Calculated properties

| Formula | Symmetry | System | Method | Remark | Result |
|---|---|---|---|---|---|
| cubic Sc₂O₃ | Ia3̄ | Zr(Sc)–N(O), -2 charge state, on the scandium site with 6 oxygen neighbors between 2.08 and 2.16 Å | r2SCAN meta-GGA | such values missed their lab check | ΔE_B(O 1s) w.r.t. perfect bulk (initial-state approx., 1 atom, 2.2 Å from defect center) -0.42 eV; ΔE_B(O 1s) w.r.t. perfect bulk (initial-state approx., 1 atom, 2.3 Å from defect center) -0.35 eV; ΔE_B(O 1s) w.r.t. perfect bulk (initial-state approx., 1 atom, 2.4 Å from defect center) -0.54 eV; ΔE_B(O 1s) w.r.t. perfect bulk (initial-state approx., 1 atom, 2.8 Å from defect center) -0.28 eV; ΔE_B(O 1s) w.r.t. perfect bulk (initial-state approx., 1 atom, 3.2 Å from defect center) -0.34 eV; ΔE_B(O 1s) w.r.t. perfect bulk (initial-state approx., 1 atom, 3.3 Å from defect center) -0.42 eV |
| five-coordinate site of GaF₃(011̄2) | - | reaction Ga* + 3 F* + 3 H(Me2amd)(g) → Ga vacancy + Ga(Me2amd)3(g) + 3 HF(g) (Me2amd = N,N'-dimethylacetamidinate) at a top Ga atom (originally bonded to 5 F), A = 2.01 nm² per surface cell | rev-vdW-DF2//r²SCAN+rVV10 | r2SCAN+rVV10 missed its lab check on which materials etch | energy change of the overall reaction per etched atom 3.84 eV |
| rutile GeO₂ (P42/mnm) doped with Sb on 2.08% of the Ge sites (7.5×10²⁰ cm⁻³) | - | neutral dopants in a periodic supercell, undoped r2SCAN lattice parameters, without SOC | LAK on r²SCAN geometries | not checked against measurements | root-mean-square matrix element for electron scattering by dopants, multiplied by the cell volume, at wavevector transfer 0.62 Å⁻¹ and 1.07 eV from the band edge 100 eV Å³ |
| clean (100) surface of silicon with p(2×2) ordering of buckled dimers | - | surface Si atom (bonded to 3 Si, and to C of the adsorbate; 0.3 Å below the adsorbate-free surface's top heavy atom) beside intact adsorbed Pt(MeCp)Me3, θ = 0.85 nm⁻² | r²SCAN+rVV10 | partly dissociated, with a bond stretched by over 18%; at best metastable, as a reacted form is lower | minimum bond distance r_min(Si–Si) 2.37 Å; longest Si-Si bond distance 2.39 Å; substrate–adsorbate bond distance d(Si–C) 1.95 Å |